WC run on tetragonal ordered Cd₀.₅Zn₀.₅Se₀.₂₅Te₀.₇₅ in #115 finished: calculated widest DOS gap near the Fermi level EF = 0.582 eV, calculated energy gap between occupied and unoccupied states = 0.582 eV